Formula	System	Functional	Remark	Result
amorphous 2:2:1 indium-gallium-zinc oxide	O atom (bonded to 1 In and 2 Ga; 2.98 Å from the defect) at interstitial H (charge -1; as a hydroxyl; nearest metals Zn at 2.3 Å, Ga at 2.4 Å, Ga at 2.4 Å, In at 2.8 Å and In at 2.9 Å)	LAK on r2SCAN geometries	such values missed their lab check; a learned potential made the glass; it may ionize in a larger cell; metals trap two of the electrons, and in HSE06 such forms are almost never as stable as charge +1	quadrupole coupling C_Q of ¹⁷O 5.18 MHz
amorphous indium-gallium oxide (1:1 In:Ga)	O atom (bonded to 1 In and 2 Ga; 2.84 Å from the defect) at an O vacancy holding one H (charge -1; as H on metal; the missing O was bonded to 3 In; nearest metals In at 1.7 Å, In at 1.9 Å, In at 2.4 Å, Ga at 3.4 Å and In at 3.4 Å)	LAK on r2SCAN geometries	such values missed their lab check; a learned potential made the glass; metals trap two of the electrons, and in HSE06 such forms are almost never as stable as charge +1	quadrupole coupling C_Q of ¹⁷O 5.40 MHz
amorphous phase of InGaZnO$_4$ (270 K/ps quench)	O atom (bonded to 1 In and 3 Zn at 1.97 to 2.15 Å) (the higher in coupling of 2 such), pristine, quenched model 1	r2SCAN with semicore states	such values missed their lab check; a learned potential made the glass; the sign means little, as η is near 1	quadrupole coupling C_Q of ¹⁷O 1.87 MHz
amorphous In-Ga-Zn oxide (In:Ga:Zn = 5:1:3)	O atom (bonded to 3 In and 1 Ga; 3.71 Å from the defect) at interstitial H (charge -1; as a hydroxyl; nearest metals Ga at 2.4 Å, Ga at 2.6 Å, Zn at 2.6 Å, In at 2.7 Å and In at 2.8 Å)	r²SCAN	such values missed their lab check; a learned potential made the glass; it may ionize in a larger cell; metals trap two of the electrons, and in HSE06 such forms are almost never as stable as charge +1; includes a lasting rearrangement of the glass	quadrupole coupling C_Q of ¹⁷O 2.34 MHz; field-gradient asymmetry η 0.86